Calculated properties

compound & space group & system & method & result & measured \\
\hline
ordered AlAs0.5Sb0.5 & R3m & - & LDA & volume 25.3 Å³/atom & - \\
WTa2S6 & Cm & biaxial ε_∥ = +1%, (001) plane & PBE+D3(BJ) & calculated band gap 0.00 eV & - \\
HgPb2I6 & P3m1 & - & PBE+D3(BJ) & calculated smallest direct gap 1.539 eV & - \\
alpha-Si3N4 & P31c & - & PBE & electron effective mass 0.71 m_e & Si3N4 (amorphous): electron mass = 0.5 m_e (film, approximate value) \\
CoZn & P6/mmm & spins ferromagnetic & PBE & lattice constant a 4.889 Å; lattice constant c 4.226 Å; density 7.079 g/cm³; mean distance to the nearest neighbour 2.477 Å & - \\
dicopper selenide & Pn-3m & - & WC & hole mass (harmonic mean over directions) 0.780 m_e; elastic constant C11 56.66 GPa; elastic constant C12 56.91 GPa; elastic constant C44 -3.82 GPa & Cu2Se (phase not stated): hole mass = 0.5 m_e (300 K) \\
Zn4S2SeTe & P1 & P1 order with 50% unlike pairs & Stillinger-Weber (force field) & volume 22.9 Å³/atom & - \\
baddeleyite-type NbNO & P21/c & +1.5% uniaxial strain along [001] & PBE & energy relative to the unstrained cell 2.617 meV/atom; uniaxial stress, positive in tension 5.398 GPa & - \\
VTaO4 & Cmmm & - & PBEsol & volume 10.9 Å³/atom & - \\
Bi2MnS4 & - & 2D sheet, both in-plane lattice constants changed by +1% & PBEsol & largest spin moment on one atom 4.267 μB; energy relative to the unstrained cell 1.303 meV/atom; mean in-plane stress, positive in tension 1.288 N/m & - \\
FeCrB8 & P2/m & - & PBEsol & density of states within about 0.2 eV of the Fermi level 0.196 states/eV per atom & - \\
AlB2-type TiB2 & P6/mmm & at 12 GPa & PBEsol & change in volume -4.118 % & - \\
indium gallium zinc oxide & R3m & ε_biax = +2.4% in the (0001) plane, all other strains zero & HSE06 & calculated band gap 2.60 eV & unstrained InGaZnO4 (phase not stated): band gap = 3.4 eV \\
Hf8C5 & R-3m & +1% biaxial strain in the (0001) plane & rev-vdW-DF2 & density of states within about 0.4 eV of the Fermi level 0.390 states/eV per atom & - \\
SnWO5 & Cm & at 10 GPa & r2SCAN & longest distance from W to its first shell of neighbours 2.098 Å; change in volume -7.012 % & - \\
Ga3P2As & P3m1 & - & LDA & formation energy -0.37 eV/atom & - \\
D023 hafnium trialuminide & - & - & PBE & density 6.266 g/cm³; mean distance to the nearest neighbour 2.826 Å; lattice constant a 3.996 Å; lattice constant c 17.23 Å; mean distance from the Hf site to its 12 nearest neighbours 2.901 Å & density = 6.31 g/cm³ (X-ray), a = 3.89 Å (TiAl3 type (DO22), high-temperature form) \\
AlInCu2O4 & P-3m1 & -0.5% axial strain in the [0001] direction & PBE+D3(BJ) & calculated band gap 0.62 eV & - \\
ordered Zr0.2Ti0.8N & Immm & biaxial ε_∥ = +2%, (001) plane & r2SCAN & longest distance from N to its first shell of neighbours 2.230 Å; strain normal to the (001) plane -1.192 % & - \\
Ga2InAlO6 & P-3m1 & - & PBEsol & hole mass (harmonic mean over directions) 1.626 m_e; shear modulus (Hill average) 76.40 GPa; Young's modulus (Hill average) 203.0 GPa; elastic constant C11 296.6 GPa; elastic constant C12 188.4 GPa & - \\
Pd3Pt4CoSi8 & Pm & uniaxial ε_[100] = +3.6%, ε_⊥ = 0 & r2SCAN & mean distance to the nearest neighbour 2.398 Å; shortest distance from Si to its first shell of neighbours 2.322 Å; longest distance from Si to its first shell of neighbours 2.875 Å & - \\
RuGe & Pm-3m & - & PBE & volume 14.0 Å³/atom & - \\
B2 FeCo & Pm-3m & 5 GPa & r2SCAN & magnetic moment 2.38 μB/atom & FeCo (Pm-3m) at ambient pressure: saturation moment per atom = 2.4 μB (nearly complete atomic order) \\
tungsten(IV) sulfide & - & 2D sheet, both in-plane lattice constants changed by +3% & PBE & lowest optical phonon at the zone centre (negative if imaginary) 277.3 cm⁻¹ & - \\